Within DFT-r2SCAN, Rh2NiSn [I4/mmm] is found to have a real permittivity ε′ at 633 nm of -1.9 and an imaginary part of the dielectric function at 633 nm of 28.
Within DFT-r2SCAN, Mg3Rh4Si [I4/mmm] is found to have a real permittivity ε′ at 633 nm of -2.9 and an imaginary part of the dielectric function at 633 nm of 17.
Zr3IrPd2 [Cmmm] was studied in DFT-r2SCAN, where its real permittivity ε′ at 633 nm equals -6.7 and its imaginary part of the dielectric function at 633 nm equals 13.
BaYbAsBr [R3m] was studied in r²SCAN+rVV10, where its real permittivity ε′ at 633 nm equals 7.2 and its imaginary part of the dielectric function at 633 nm equals 2.4.
Ti3TaRh2 [P4/mmm] was studied in DFT-r2SCAN, where its real permittivity ε′ at 633 nm equals -0.83 and its imaginary part of the dielectric function at 633 nm equals 18.
Sc5Ir2Au2 [Cmce] was studied in DFT-r2SCAN, where its real permittivity ε′ at 633 nm equals -3.8 and its imaginary part of the dielectric function at 633 nm equals 19.
Within DFT-r2SCAN, La4Pt3Au [Pmm2] is found to have a real permittivity ε′ at 633 nm of -0.28 and an imaginary part of the dielectric function at 633 nm of 10.
Within DFT-r2SCAN, Nb4AuC2O [P-6m2] is found to have a real permittivity ε′ at 633 nm of -5.4 and an imaginary part of the dielectric function at 633 nm of 21.
Within DFT-r2SCAN, LaCdTl [P63/mmc] is found to have a real permittivity ε′ at 633 nm of -1.1 and an imaginary part of the dielectric function at 633 nm of 20.
CaYPt2P2 [P-3m1] was studied in DFT-r2SCAN, where its real permittivity ε′ at 633 nm equals -3.7 and its imaginary part of the dielectric function at 633 nm equals 8.9.
Within DFT-r2SCAN, YIrGa3 [P21/m] is found to have a real permittivity ε′ at 633 nm of -0.03 and an imaginary part of the dielectric function at 633 nm of 17.
Within r²SCAN+rVV10, YMg2Sb2 [P-3m1] is found to have a real permittivity ε′ at 633 nm of 10 and an imaginary part of the dielectric function at 633 nm of 5.0.
TmCoIn5 [P4/mmm] was studied in DFT-r2SCAN, where its real permittivity ε′ at 633 nm equals 10 and its imaginary part of the dielectric function at 633 nm equals 36.
Ca5Ni9P7 [P-6] was studied in DFT-r2SCAN, where its real permittivity ε′ at 633 nm equals 3.0 and its imaginary part of the dielectric function at 633 nm equals 13.
Within DFT-r2SCAN, FePt4 [R-3m] is found to have a real permittivity ε′ at 633 nm of -18 and an imaginary part of the dielectric function at 633 nm of 23.
Within DFT-r2SCAN, Y2IrPtIn4 [Amm2] is found to have a real permittivity ε′ at 633 nm of 0.25 and an imaginary part of the dielectric function at 633 nm of 19.